[r2SCAN meta-GGA] SiP2, germanium replacing phosphorus (GeP) (site 2 of 4) in a sheet, 1 in 32: electron affinity = 5.27 eV
[HSE06 hybrid DFT] Fr4OCl2, (100) film, about 14 Å thick (on the ordered crystal's own axes), with Cs for the outermost Fr: electron affinity = 1.35 eV